Within HSE06 on r2SCAN geometries, an O atom (bonded to 3 In and 1 Zn at 2.09 to 2.14 Å) in amorphous indium zinc oxide with an atomic In:Zn ratio of 5:1 (defect-free, quenched sample 3) (remark: such values missed their lab check; a learned potential made the glass) is found to have a quadrupole coupling C_Q of ¹⁷O of 1.85 MHz. Within PBEsol ΔSCF on r2SCAN+rVV10 geometries, a C atom (in CH3; bonded to 3 H, and to Si of the surface; one of 2 alike) of reacted AlMe2(OiPr) (split into Al (on N), 2 × CH3 (on Si) and C3H7O (on Si)) on pristine (0001) facet of β-phase Si3N4 (coverage 0.67 per nm²) (remark: not checked against measurements; the surface is metastable, as it has a lower form; other products may be lower) is found to have a core-level C 1s binding-energy shift (relative to C bonded to 3 H and Al in gaseous AlMe2(OiPr)) of -0.12 eV. Within r2SCAN, hydrogen interstitial defect in amorphous In-Ga-Mg oxide of metal composition In:Ga:Mg = 1:1:1 (charge +1, as a hydroxyl whose O is bonded to Mg at 2.00 Å, In at 2.19 Å, In at 2.64 Å, with the next O 1.61 Å from H) (remark: a learned potential made the glass; this method's wavenumbers just missed their lab check) is found to have a harmonic O-H stretch wavenumber of 2982 cm-1, a O-H bond length of 1.001 Å and a Bader charge of H of 0.61 e. Within HSE06 on r2SCAN geometries, In_Mg-doped MgZnO2 (Pmc21) at 6.25% site fraction, 1.3×10²¹ In/cm³ (ordered alloy, periodic array of neutral dopants, at the undoped r2SCAN lattice, no spin-orbit coupling) (remark: not checked against measurements) is found to have a Fermi level above the conduction band edge (undoped host with as many electrons in jellium) of 1.144 eV. Within ωB97M-V/C-PCM//B3LYP-D4, Ga–O bond cleavage in Ga(OH)2(H2O)-OGa(OH)2(H2O) (a cluster model of Ga2O3) by HF2⁻ in aqueous solution (3 further explicit waters, etchant at 1 mol/L, a path on which the metal first binds the new group) (remark: this method missed its lab check; includes the metal's uptake of water; the metal may hold too few waters; forms with a further bridge, which can be much lower, were left out) is found to have a Gibbs energy of the product complex relative to the separated reactants (25 °C) of -37.2 kJ/mol. Within r2SCAN-D4//ωB97X-D3(BJ), the gas-phase oxidative addition of SiH2Cl2 to Mo(CH2CHCHCH2)2 to form Mo(CH2CHCHCH2)2(SiH2Cl)Cl (remark: the same calculation in ωB97M-V missed its lab check on transition metals' reaction enthalpies) is found to have a reaction enthalpy at 298 K of -122.6 kJ/mol. Within rev-vdW-DF2, an ordered monolayer of the sulfonic acid C18H38O3S (R-SO3H → RSO3* + H*, R = octadecyl, H* on a surface anion) on pristine m-ZrO2(001) (remark: not checked against measurements; the surface may rebuild to a lower form; a small difference, which magnifies errors; at one density or more, includes a rearrangement of the surface) is found to have a reaction energy per added molecule (on going from 2.48 to 3.73 per nm², negative if favourable) of -4.3 eV. Within LC-ωPBE-D3(BJ)/SMD//B3LYP-D4, the aqueous cleavage of the Sn-O bond of Sn(CH3)(OH)2-OSn(OH)2CH3 (a cluster model of a tin-oxo resist) by acetic acid (3 further explicit waters, etchant at 1 mol/L, a path on which the metal first binds the new group) (remark: this method missed its lab check; includes the metal's uptake of water; the metal may hold too few waters; forms with a further bridge, which can be much lower, were left out) is found to have a Gibbs energy of the reactant complex relative to the separated reactants (25 °C) of -25.8 kJ/mol and a Gibbs energy of the intermediate relative to the separated reactants (with the bond whole and a new group other than water on the metal, 25 °C) of -39.1 kJ/mol. Within r2SCAN, an O atom (bonded to 2 In, 1 Ga and 1 Zn at 1.84 to 2.52 Å) in amorphous indium gallium zinc oxide with an atomic ratio of In:Ga:Zn = 5:1:6 (defect-free, quenched sample 7) (remark: such values missed their lab check; a learned potential made the glass) is found to have a quadrupole coupling C_Q of ¹⁷O of 3.20 MHz and a field-gradient asymmetry η of 0.69. Within PBEsol, randomly placed interstitial N atoms in ZrSi2 (space group Cmcm) (5.9 per 100 lattice sites) (remark: the interstitials may not be on their most stable site) is found to have a density of states at the Fermi level of 0.27 states/(eV atom). Within r2SCAN+rVV10, a shorted capacitor of polar (Pca21) ZrO2 (001) between RhAl(110) electrodes (8 cation planes thick, CsCl-type RhAl strained to fit the film, abrupt single-domain model, polarization counted from cubic fluorite, polarized from bottom to top, with one O moved from the film's outermost layer into the electrode at the bottom interface, one per 80 Å², neutral cell) (remark: not checked against measurements; the moved atom left the layer that it was put in) is found to have a distance from the moved O to the nearest Al (after relaxation) of 1.81 Å. The reaction Zr(CF3COO)4* → Zr vacancy + Zr(CF3COO)4(g) at a top Zr atom (originally bonded to 6 F; already out on the surface, 6.4 Å from its lattice site) on fluorinated m-ZrO2(-111), F areal density 18.0 × 10¹⁴ cm⁻² (in a rebuilt form of the surface, 1.33 nm² cell) was studied in rev-vdW-DF2//r2SCAN+rVV10 (remark: not checked against measurements; crowded by its periodic images; includes a rearrangement of the surface; the surface has many rebuilt forms, and lower ones may exist; the surface is metastable, as it has a lower form), where its desorption energy of the etch product equals 3.82 eV. Within HSE06 on r2SCAN geometries, an O atom (bonded to 1 Ga and 2 Zn; 3.67 Å from the defect) at an O vacancy (charge 0; the missing O was bonded to 4 Zn; nearest metals Zn at 1.8 Å, Zn at 1.8 Å, Zn at 1.9 Å, Zn at 3.0 Å and Ga at 3.3 Å) in amorphous gallium zinc oxide with an atomic Ga:Zn ratio of 1:1 (remark: such values missed their lab check; a learned potential made the glass) is found to have a quadrupole coupling C_Q of ¹⁷O of 5.23 MHz. The reaction ZrCp(NMe2)3 → Zr(C5H5)(NMe2)2* + NMe2* (dissociative adsorption) on bare (0001) face of low quartz (SiO2) terminated by siloxane groups (1.44 nm² cell) was studied in rev-vdW-DF2//r2SCAN+rVV10 (remark: not checked against measurements; another bond may react more easily; may be largely strain), where its reaction energy (from the separated reactants to the product) equals 2.16 eV. the reaction Ir(MeCp)(cod)* → Ir(cyclo[CCH2CH2CHCHCH2CH2CH])(MeCp)* + H* on Ir(211) precovered with 1.1 (MeCp) per nm² (1.82 nm² cell, cod: 1,5-cyclooctadiene) was studied in harmonic transition-state theory on optB88-vdW//rev-vdW-DF2 (remark: the same calculation in rev-vdW-DF2 missed its lab check on clean surfaces' barriers; an adsorbate's ring lies on the surface, and has nearly left its metal; may be too fast, as any rise to the separated fragments isn't counted), where its log10 of the forward rate constant in s⁻¹ (200 °C) equals 9.9, its log10 of the forward rate constant in s⁻¹ (300 °C) equals 10.4 and its log10 of the forward rate constant in s⁻¹ (400 °C) equals 10.8. Within r2SCAN-D4//ωB97X-D3(BJ), the gas-phase ligand-exchange reaction VCl4 + SiH2Cl2 → VHCl3 + SiHCl3 (remark: not checked against measurements) is found to have a reaction enthalpy at 298 K of 53.0 kJ/mol. the reaction SiH3N(CH3)2* → N(CH3)2* + SiH3* on Ni-terminated δ-Ni2Si(100) (axes b < a < c) precovered with 13.4 Si per nm² (1.05 nm² cell) was studied in harmonic transition-state theory on RPBE//rev-vdW-DF2 (remark: the surface itself rearranges; may be too fast, as any rise to the separated fragments isn't counted; the reactant is unbound in this method, so this means little), where its log10 of the forward rate constant in s⁻¹ (200 °C) equals 7.5, its log10 of the forward rate constant in s⁻¹ (300 °C) equals 8.4 and its log10 of the forward rate constant in s⁻¹ (400 °C) equals 9.1. Cl-doped rutile GeO2 (P42/mnm) with 2.08% of the O sites substituted (1.5×10²¹ cm⁻³) (periodic array of neutral dopants, at the undoped r2SCAN lattice, no spin-orbit coupling) was studied in HSE06 on r2SCAN geometries (remark: not checked against measurements), where its Fermi level above the conduction band edge (undoped host with as many electrons in rigid bands) equals 1.302 eV and its density of states at the Fermi level (undoped host with as many electrons in rigid bands) equals 2.2e+21 per eV per cm³. An O atom (of a hydroxyl; neighbours Zn at 2.01 Å (which has 4 O), Zn at 2.03 Å (3 O), Zn at 2.06 Å (4 O); H at 0.980 Å; 0.98 Å from the defect) at interstitial H (charge -1; as a hydroxyl; nearest metals Zn at 2.4 Å, Zn at 2.5 Å, Zn at 2.5 Å, Zn at 2.6 Å and Ga at 2.8 Å) in amorphous Ga-Zn oxide (Ga:Zn = 1:5) was studied in HSE06 ΔSCF on r2SCAN geometries (remark: a learned potential made the glass; metals trap two of the electrons, and in HSE06 such forms are almost never as stable as charge +1; includes a lasting rearrangement of the glass; without the cell's charged background, about 0.2 eV higher per unit of positive charge), where its core-level O 1s binding-energy shift (relative to its element's mean in the defect-free film) equals 1.42 eV. interstitial H near the interface of Al2O3 on Ge(001) (6.8 Å into the Ge from interface 2, the lower (001) face of Ge against Al2O3, bonded to 2 Ge at charge +1, bonded to 1 Ge at charge -1) was studied in TASK (remark: one site in one model; a metastable level in HSE06; not converged with the cell's size; the same calculation in HSE06 missed its lab check), where its transition level above valence band of Ge (+1/0) equals 0.37 eV and its transition level above valence band of Ge (0/-1) equals 0.30 eV. A defect pair of antisite Si on the C sublattice and an interstitial H atom in 4H-SiC (space group P63mc) (on the quasi-cubic site of C, net spin 0 μB at charge +1 and 1 μB at charge 0, in a metastable form at charge 0) was studied in HSE06 (remark: one charge is never the lowest (negative U); such values missed their lab check), where its emission width at 0 K (hole capture at charge 0) equals 0.58 eV. Within r2SCAN on r2SCAN+rVV10 geometries, a surface N atom (bonded to H and 3 Ta, and to Ta of the adsorbate; 0.1 Å above the adsorbate-free surface's top heavy atom; one of 2 alike) beside the adsorbed product of the step N-TaCl4* + H → N-TaCl3* + HCl (earlier: TaCl5 binds at N-H and loses Cl as HCl) on θ-TaN(0001), with a full layer of NH in the places of the next N (coverage 1.12 per nm²) (remark: an idealized termination; the program warned about the relaxation's electronic state; the product may have lower forms) is found to have a Bader charge of N (ground state) of -1.56 e and a Bader charge of N (with the core hole, counting its charge) of -1.38 e. An added O atom (bonded to 4 Ta at 2.04 to 2.10 Å; 3.3 Å into the electrode from the electrode's outer plane) at interstitial O (3.3 Å into the electrode from the electrode's outer plane) in a stack of TaN(001)/a-SiO2/TaN(001) stack with 4.0 extra O atoms per nm² was studied in LAK ΔSCF on r2SCAN geometries (remark: atoms' shifts narrowly missed their lab check; one small model of the interface; includes a wider rearrangement of the stack), where its core-level O 1s binding energy (from the Fermi level, calibrated to one measured line) equals 531.10 eV. An O atom (bonded to 1 In and 3 Zn at 2.01 to 2.18 Å) in amorphous indium zinc oxide with an atomic In:Zn ratio of 1:3 (defect-free, quenched sample 5) was studied in HSE06 on r2SCAN geometries (remark: such values missed their lab check; a learned potential made the glass), where its quadrupole coupling C_Q of ¹⁷O equals -3.10 MHz.